Crystal & Space group & Case & Method & Remark & Maximum zone-center phonon frequency (no LO-TO splitting) [cm⁻¹] \\
\hline
H-type La2Si2O7 & P-1 & -0.75% uniaxial strain along [010] & DFT (PBEsol) & without LO-TO splitting & 1007 \\
Sn3CdO4 & R-3m & - & SevenNet-0 (machine-learned potential) & without LO-TO splitting & 372 \\
ordered Hg$_{0.25}$Zn$_{0.75}$S$_{0.25}$Se$_{0.75}$ & Cm & - & PET-OMat-S (machine-learned potential) & without LO-TO splitting & 277 \\
VFeCo6 & P-6m2 & - & PET-OMat-S (machine-learned potential) & without LO-TO splitting & 289 \\